CuAl2Se3Cl (Cm) was studied in TPSS (remark: doubtful: it includes the strain energy of another functional's geometry), where its formation energy per atom equals -0.82 eV/atom. Ba$_{2}$SeS$_{2}$ (C2/m) was studied in RPA@r2SCAN, where its formation energy per atom equals -1.95 eV/atom. CaZnTa$_{2}$N$_{2}$O$_{4}$ (I-42m) was studied in MACE-MPA-0+D3(BJ) (machine-learned potential), where its formation energy per atom equals -2.04 eV/atom. HfTa$_{2}$Mo$_{3}$C$_{6}$ (P4/mmm) was studied in hybrid DFT (HSE06), where its formation energy per atom equals -0.31 eV/atom. KSrTi2O6 (P4/mmm) was studied in hybrid DFT (HSE06), where its formation energy per atom equals -2.72 eV/atom. Within DFT-PBEsol, Ti$_{2}$Ge (I4/mmm) is found to have a formation energy per atom of -0.55 eV/atom. Within DFT (r2SCAN), In$_{2}$GaAl$_{2}$As$_{5}$ (I-4m2) is found to have a formation energy per atom of -0.48 eV/atom. Within r2SCAN+D3(BJ), Bi2Te3 (C2/m) is found to have a formation energy per atom of -0.20 eV/atom. In the lab, Bi2Te3 (R-3m) shows a formation enthalpy of -77.4 kJ/mol (298 K). Y$_{2}$RuMg (P4/mmm) was studied in MACE-MPA-0 (machine-learned potential), where its formation energy per atom equals -0.28 eV/atom. Si4Se5SO2 (C2) was studied in DFT-PBEsol, where its formation energy per atom equals -0.96 eV/atom. Sc$_{8}$Zr$_{2}$ZnHg (I4/mmm) was studied in DFT (r2SCAN), where its formation energy per atom equals -0.12 eV/atom. Within MACE-MPA-0 (machine-learned potential), Cd2Zn5O7 (R3m) is found to have a formation energy per atom of -1.41 eV/atom.